Calculated properties

triclinic Sn<sub>2</sub>GeTe<sub>4</sub> (space group P-1, No. 2), neutral vacant Ge site (VGe), 35-atom supercell, referenced to the pure elements by r²SCAN => defect formation enthalpy ΔH<sub>f</sub> 0.05 eV
trigonal ordered Hf<sub>0.25</sub>Zr<sub>0.5</sub>Ti<sub>0.25</sub>S<sub>2</sub> (space group P-3m1, No. 164), substitutional As impurity at the S site (AsS) (site 1 of 4), 1-in-24 replacement by r2SCAN+D3(BJ) => lattice parameter a 3.605 Å, cell length c 23.02 Å, average distance from the dopant site to its 3 nearest neighbors 2.645 Å, ΔV/V (per-atom volumes) -0.712 %
orthorhombic Ru<sub>7</sub>CoAl<sub>8</sub> (space group Cmmm, No. 65), neutral vacant Al site (VAl) (next to 8 Ru), 32-atom supercell by r2SCAN+rVV10 => DOS within ~0.4 eV of E<sub>F</sub> 0.802 states/eV per atom
triclinic CsSnFBr<sub>2</sub> (space group P-1, No. 2), neutral vacant Br site (VBr) (site 1 of 2), 30-atom supercell, referenced to the pure elements by HSE06 => defect formation enthalpy ΔH<sub>f</sub> 2.87 eV
D019 Ti<sub>3</sub>In, substitutional Ca impurity at the In site (CaIn), 1-in-6 replacement by r²SCAN => lattice parameter a 5.955 Å, cell length c 4.793 Å, average distance from the dopant site to its 12 nearest neighbors 3.031 Å, ΔV/V (per-atom volumes) 2.216 %
MgSn4ZnO6 (space group Cm) by r2SCAN+D3(BJ) => V/N 17.1 Å³/atom
orthorhombic Ga<sub>3</sub>NAsSb (space group Imm2, No. 44), (010) facet, 9.8-Å-thick slab by PBEsol => computed VBM–CBM gap 0.00 eV
cubic CrRh<sub>3</sub> (space group Pm-3m, No. 221), substitutional Mo impurity at the Cr site (MoCr), 1-in-8 replacement by r2SCAN+rVV10 => DOS within ~0.4 eV of E<sub>F</sub> 0.965 states/eV per atom, spin polarization near the Fermi level 27.13 %, net spin magnetization integrated over the cell 12 μ_B, maximum local spin moment 2.795 μ_B
Mg2MnIBr5 (space group Cm) by HSE06 => computed VBM–CBM gap 4.42 eV
Cu8Al, (100) film, about 8 Å thick ({110} on the underlying cubic axes), with Co for the outermost Cu by PBEsol => WF 4.57 eV
hexagonal CsVCl3 (space group P63/mmc), (11-20) surface, 7.2 Å film by r²SCAN (remark: not the ground state) => electron affinity 1.95 eV
MgYAl, slab cut parallel to the (10-10) plane, approximately 9 Å thick by mBEEF => DOS within ~0.2 eV of E<sub>F</sub> 0.945 states/eV per atom